{"formula": "cation-deficient wurtzite AlN with 2.08% of cation sites vacant to compensate Si on 6.25% of cation sites", "case": "(0001) film at +1% biaxial strain, one quasi-random Al44Si3N48 cell, single domain", "xc": "DFT-LDA", "remark": "not checked against measurements", "elastic modulus C11 [GPa]": 367, "elastic modulus C12 [GPa]": 125, "elastic modulus C13 [GPa]": 107, "elastic modulus C33 [GPa]": 329, "elastic modulus C44 [GPa]": 116}
{"formula": "scandium-doped wurtzite GaN (25% of cation sites)", "case": "(0001) film at 0% biaxial strain, one quasi-random Ga36Sc12N48 cell, single domain", "xc": "GGA-PBEsol", "remark": "not checked against measurements", "elastic modulus C11 [GPa]": 286, "elastic modulus C12 [GPa]": 135, "elastic modulus C13 [GPa]": 116, "elastic modulus C33 [GPa]": 256, "elastic modulus C44 [GPa]": 76}
{"formula": "wurtzite AlN with 8.33% of the anions replaced by As", "case": "stress-free, Al48N44As4 cell, single domain", "xc": "r2SCAN meta-GGA", "remark": "not checked against measurements", "elastic modulus C11 [GPa]": 358, "elastic modulus C12 [GPa]": 128, "elastic modulus C13 [GPa]": 92, "elastic modulus C33 [GPa]": 364, "elastic modulus C44 [GPa]": 107}
{"formula": "wurtzite ZnO alloyed with Na and Y at 8.33% and 8.33% of the cation sites, respectively", "case": "stress-free, one quasi-random Zn40Na4Y4O48 cell, single domain", "xc": "GGA-PBEsol", "remark": "not checked against measurements", "elastic modulus C11 [GPa]": 171, "elastic modulus C12 [GPa]": 108, "elastic modulus C13 [GPa]": 96, "elastic modulus C33 [GPa]": 155, "elastic modulus C44 [GPa]": 32}
{"formula": "wurtzite Al0.75Sc0.25N alloyed with Zn and Ti at 8.33% and 8.33% of the cation sites, respectively", "case": "stress-free, one quasi-random Al28Sc12Ti4Zn4N48 cell, single domain", "xc": "r2SCAN meta-GGA", "remark": "not checked against measurements", "elastic modulus C11 [GPa]": 306, "elastic modulus C12 [GPa]": 144, "elastic modulus C13 [GPa]": 129, "elastic modulus C33 [GPa]": 222, "elastic modulus C44 [GPa]": 96}
{"formula": "wurtzite GaN with Mg on 25% of the cation sites and Ta on 12.5% of the cation sites", "case": "stress-free, one quasi-random Ga30Mg12Ta6N48 cell, single domain", "xc": "r2SCAN+rVV10", "remark": "not checked against measurements", "elastic modulus C11 [GPa]": 285, "elastic modulus C12 [GPa]": 123, "elastic modulus C13 [GPa]": 102, "elastic modulus C33 [GPa]": 262, "elastic modulus C44 [GPa]": 77}
{"formula": "wurtzite ZnO with uncompensated vacancies on 4.17% of the O sites", "case": "stress-free, Zn48O46 cell, single domain", "xc": "r2SCAN+rVV10", "remark": "not checked against measurements", "elastic modulus C11 [GPa]": 204, "elastic modulus C12 [GPa]": 124, "elastic modulus C13 [GPa]": 105, "elastic modulus C33 [GPa]": 204, "elastic modulus C44 [GPa]": 38}
{"formula": "polar orthorhombic Hf0.5Zr0.5O2 (space group 29) with cation-site Y at 6.25% and compensating O vacancies on 1.56% of the O sublattice", "case": "(001) film at +3% biaxial strain, one quasi-random Hf15Zr15Y2O63 cell, single domain, axis 1 the long one and 3 along the polarization as counted from fluorite", "xc": "DFT-LDA", "remark": "not checked against measurements", "elastic modulus C11 [GPa]": 239, "elastic modulus C22 [GPa]": 346, "elastic modulus C33 [GPa]": 325, "elastic modulus C23 [GPa]": 105, "elastic modulus C13 [GPa]": 78, "elastic modulus C12 [GPa]": 67}
{"formula": "polar orthorhombic Hf0.5Zr0.5O2 (space group 29) with cation-site Yb at 12.5% and compensating O vacancies on 3.12% of the O sublattice", "case": "stress-free, one quasi-random Hf14Zr14Yb4O62 cell, single domain, axis 1 the long one and 3 along the polarization as counted from fluorite", "xc": "r2SCAN+rVV10", "remark": "not checked against measurements", "elastic modulus C11 [GPa]": 345, "elastic modulus C22 [GPa]": 388, "elastic modulus C33 [GPa]": 392, "elastic modulus C23 [GPa]": 134, "elastic modulus C13 [GPa]": 118, "elastic modulus C12 [GPa]": 149}
{"formula": "lanthanum-doped wurtzite Al0.75Sc0.25N (8.33% of cation sites)", "case": "(0001) film at +1% biaxial strain, one quasi-random Al32Sc12La4N48 cell, single domain", "xc": "DFT-LDA", "remark": "not checked against measurements", "elastic modulus C11 [GPa]": 259, "elastic modulus C12 [GPa]": 139, "elastic modulus C13 [GPa]": 124, "elastic modulus C33 [GPa]": 203, "elastic modulus C44 [GPa]": 85}
{"formula": "C-doped polar orthorhombic HfO2 (Pca2₁) with C on 3.12% of cation sites", "case": "stress-free, one quasi-random Hf31CO64 cell, single domain, axis 1 the long one and 3 along the polarization as counted from fluorite", "xc": "DFT-LDA", "remark": "not checked against measurements", "elastic modulus C11 [GPa]": 407, "elastic modulus C22 [GPa]": 396, "elastic modulus C33 [GPa]": 398, "elastic modulus C23 [GPa]": 136, "elastic modulus C13 [GPa]": 133, "elastic modulus C12 [GPa]": 159}
{"formula": "polar orthorhombic (Pca21) ZrO2 with Y on 9.38% of the cation sites and V on 9.38% of the cation sites", "case": "stress-free, one quasi-random Zr26Y3V3O64 cell, single domain, axis 1 the long one and 3 along the polarization as counted from fluorite", "xc": "DFT-LDA", "remark": "not checked against measurements", "elastic modulus C11 [GPa]": 321, "elastic modulus C22 [GPa]": 357, "elastic modulus C33 [GPa]": 366, "elastic modulus C23 [GPa]": 137, "elastic modulus C13 [GPa]": 113, "elastic modulus C12 [GPa]": 131}
{"formula": "wurtzite AlN alloyed with Zn and Zr at 16.7% and 16.7% of the cation sites, respectively", "case": "(0001) film at -2% biaxial strain, one quasi-random Al32Zn8Zr8N48 cell, single domain", "xc": "GGA-PBEsol", "remark": "not checked against measurements", "elastic modulus C11 [GPa]": 311, "elastic modulus C12 [GPa]": 153, "elastic modulus C13 [GPa]": 126, "elastic modulus C33 [GPa]": 291, "elastic modulus C44 [GPa]": 74}
{"formula": "beryllium-doped wurtzite ZnO (25% of cation sites)", "case": "(0001) film at +1% biaxial strain, one quasi-random Zn36Be12O48 cell, single domain", "xc": "r2SCAN+rVV10", "remark": "not checked against measurements", "elastic modulus C11 [GPa]": 238, "elastic modulus C12 [GPa]": 126, "elastic modulus C13 [GPa]": 113, "elastic modulus C33 [GPa]": 236, "elastic modulus C44 [GPa]": 54}
{"formula": "antimony-doped wurtzite AlN (4.17% of cation sites)", "case": "stress-free, one quasi-random Al46Sb2N48 cell, single domain", "xc": "HSE06 hybrid DFT", "remark": "not checked against measurements", "elastic modulus C11 [GPa]": 384, "elastic modulus C12 [GPa]": 138, "elastic modulus C13 [GPa]": 104, "elastic modulus C33 [GPa]": 363, "elastic modulus C44 [GPa]": 104}
{"formula": "yttrium-doped wurtzite Al0.83Sc0.17N (8.33% of cation sites)", "case": "stress-free, one quasi-random Al36Sc8Y4N48 cell, single domain", "xc": "r2SCAN meta-GGA", "remark": "not checked against measurements", "elastic modulus C11 [GPa]": 309, "elastic modulus C12 [GPa]": 146, "elastic modulus C13 [GPa]": 124, "elastic modulus C33 [GPa]": 251, "elastic modulus C44 [GPa]": 99}
{"formula": "polar orthorhombic (Pca21) HfO2 with Al on 6.25% of the cation sites and compensating vacancies on 1.56% of the O sites", "case": "(111) film at +1% biaxial strain, one quasi-random Hf30Al2O63 cell, single domain, axis 1 the long one and 3 along the polarization as counted from fluorite", "xc": "DFT-LDA", "remark": "not checked against measurements", "elastic modulus C11 [GPa]": 349, "elastic modulus C22 [GPa]": 392, "elastic modulus C33 [GPa]": 400, "elastic modulus C23 [GPa]": 134, "elastic modulus C13 [GPa]": 107, "elastic modulus C12 [GPa]": 135}
{"formula": "lanthanum-doped wurtzite Al0.67Sc0.33N (8.33% of cation sites)", "case": "(0001) film at +1% biaxial strain, one quasi-random Al28Sc16La4N48 cell, single domain", "xc": "DFT-LDA", "remark": "not checked against measurements", "elastic modulus C11 [GPa]": 247, "elastic modulus C12 [GPa]": 140, "elastic modulus C13 [GPa]": 129, "elastic modulus C33 [GPa]": 185, "elastic modulus C44 [GPa]": 85}
{"formula": "wurtzite ZnO alloyed with Li and Y at 4.17% and 4.17% of the cation sites, respectively", "case": "stress-free, one quasi-random Zn44Li2Y2O48 cell, single domain", "xc": "DFT-LDA", "remark": "not checked against measurements", "elastic modulus C11 [GPa]": 204, "elastic modulus C12 [GPa]": 129, "elastic modulus C13 [GPa]": 118, "elastic modulus C33 [GPa]": 201, "elastic modulus C44 [GPa]": 36}
{"formula": "scandium-doped wurtzite GaN (16.7% of cation sites)", "case": "stress-free, one quasi-random Ga40Sc8N48 cell, single domain", "xc": "r2SCAN meta-GGA", "remark": "not checked against measurements", "elastic modulus C11 [GPa]": 316, "elastic modulus C12 [GPa]": 136, "elastic modulus C13 [GPa]": 112, "elastic modulus C33 [GPa]": 309, "elastic modulus C44 [GPa]": 85}
{"formula": "polar orthorhombic (Pca21) Hf0.5Zr0.5O2 with La on 6.25% of the cation sites, Ga on 6.25% of the cation sites and compensating vacancies on 3.12% of the O sites", "case": "stress-free, one quasi-random Hf14Zr14La2Ga2O62 cell, single domain, axis 1 the long one and 3 along the polarization as counted from fluorite", "xc": "HSE06 hybrid DFT", "remark": "not checked against measurements", "elastic modulus C11 [GPa]": 314, "elastic modulus C22 [GPa]": 347, "elastic modulus C33 [GPa]": 363, "elastic modulus C23 [GPa]": 123, "elastic modulus C13 [GPa]": 100, "elastic modulus C12 [GPa]": 122}
{"formula": "gadolinium-doped wurtzite AlN (16.7% of cation sites)", "case": "(0001) film at +3% biaxial strain, one quasi-random Al40Gd8N48 cell, single domain", "xc": "GGA-PBEsol", "remark": "not checked against measurements", "elastic modulus C11 [GPa]": 261, "elastic modulus C12 [GPa]": 104, "elastic modulus C13 [GPa]": 107, "elastic modulus C33 [GPa]": 226, "elastic modulus C44 [GPa]": 98}
{"formula": "HfO2, polar orthorhombic phase (Pca21)", "case": "(011) film at +2% biaxial strain, single domain, axis 1 the long one and 3 along the polarization as counted from fluorite", "xc": "r2SCAN+rVV10", "remark": "not checked against measurements", "elastic modulus C11 [GPa]": 301, "elastic modulus C22 [GPa]": 385, "elastic modulus C33 [GPa]": 383, "elastic modulus C23 [GPa]": 115, "elastic modulus C13 [GPa]": 74, "elastic modulus C12 [GPa]": 108}
{"formula": "wurtzite AlN with Mg on 8.33% of the cation sites and Hf on 8.33% of the cation sites", "case": "(0001) film at -3% biaxial strain, one quasi-random Al40Mg4Hf4N48 cell, single domain", "xc": "DFT-LDA", "remark": "not checked against measurements", "elastic modulus C11 [GPa]": 391, "elastic modulus C12 [GPa]": 182, "elastic modulus C13 [GPa]": 128, "elastic modulus C33 [GPa]": 376, "elastic modulus C44 [GPa]": 86}